Simulation summary

When cubic sodium silicide (NaSi2) (space group P4_132) is calculated with HSEsol, the theoretical band gap is 0.0 eV. We ran PET-OMat-S (machine-learned potential) on tetragonal magnesium mercury telluride (Mg2HgTe3) (space group I-4m2) and found that its lowest optical phonon at the zone centre (negative if imaginary) is 28.34 cm⁻¹. We ran MACE-MPA-0 (machine-learned potential) on monoclinic Ge2N8Si3Sn (space group Pm) (remark: without LO-TO splitting) and found that its highest zone-center phonon frequency is 946 cm-1. When rhombohedral GeTe (+1% biaxial strain in the (0001) plane) is calculated with HSE03, the theoretical band gap is 0.6 eV. Experimentally, unstrained GeTe (R3m) has an optical gap of 0.8 eV (crystalline, approximate absorption edge, probably Burstein-shifted above the true gap). When monoclinic indium gallium aluminum selenide (InGaAl2Se6) (space group Cm) is calculated with DFT (PBE), the mean distance from the Se site to its first shell of neighbours is 2.630 Å. We ran r2SCAN meta-GGA on cubic barium selenide (BaSe) (space group Fm-3m) (on the lattice of BaS) and found that its shear modulus (Hill average) is 26.93 GPa, its Young's modulus (Hill average) is 70.13 GPa, its elastic constant C11 is 140.3 GPa, its elastic constant C12 is 18.55 GPa and its elastic constant C44 is 14.47 GPa. We ran DFT (PBEsol) on rock-salt NaBr (space group Fm-3m) (+4.5% biaxial strain in the (001) plane) and found that its density is 3.047 g/cm³, its mean distance to the nearest neighbour is 2.916 Å, its shortest distance from Na to its first shell of neighbours is 2.916 Å, its longest distance from Na to its first shell of neighbours is 3.101 Å and its strain normal to the (001) plane is -1.723 %. Experimentally, unstrained NaBr (cubic, Fm-3m) has a density of 3.21 g/cm³ (293 K). When orthorhombic tantalum tungsten molybdenum phosphide (TaWMo2P4) (space group Pmm2) (+1.6% biaxial strain in the (001) plane) is calculated with r2SCAN meta-GGA, the longest distance from Mo to its first shell of neighbours is 2.495 Å and the strain normal to the (001) plane is -1.226 %.